DFT results

Compound, System, Functional, Remark, "Core-level Zn 2p3/2 binding energy (from the vacuum level of the adsorbate-free surface, calibrated to one measured line) [eV]"
hydroxylated wurtzite ZnO(0001) (5.6 bridging OH/nm²), "surface Zn atom (bonded to 3 O, and to C of the adsorbate; 1.0 Å below the adsorbate-free surface's top heavy atom) beside reacted ZnEt2 (split into C2H5Zn (on O) and C2H5 (on Zn)), areal coverage of 0.92 per square nanometer", PBEsol ΔSCF on r2SCAN+rVV10 geometries, "its lab check passed, but had no case like this; the slab has an unscreened polarization field; the slab's own field lowers the top's lines by roughly 0.2 eV against the substrate's; its calibration, in a metal, may not carry over; other products may be lower", 1024.02